Calculated properties

crystal; case; functional; remark; energy of B in the substitutional position above its ground-state configuration there [eV]; energy difference between interstitial B and the most stable state of B there [eV]
diffusion of B along the Ru(0001)–TiN(111) coincidence boundary, TiN being Ti-terminated; near-coincidence 16:13 cell, rotated through 13.9°, TiN layer under 0.3% and 0.3% in-plane strain; PBEsol; "the same calculation in r2SCAN missed its lab check; an idealized interface"; 0.64; 0.00
grain boundary diffusion of B along the Σ7 (321)[-111] symmetric tilt boundary in fcc Rh; -; r²SCAN; this method missed its lab check; 0.93; 0.00
boron diffusion along the Σ9 (114)[1-10] symmetric tilt grain boundary in bcc Mo; -; r²SCAN; this method missed its lab check; 1.30; 0.00
B migration along the fcc Ir Σ11 (113)[1-10] symmetric tilt GB; -; PBEsol; the same calculation in r2SCAN missed its lab check; 1.03; 0.00
GB diffusion of B in the Σ5 (210)[001] symmetric tilt GB of fcc Cu; -; PBEsol; the same calculation in r2SCAN missed its lab check; 0.28; 0.00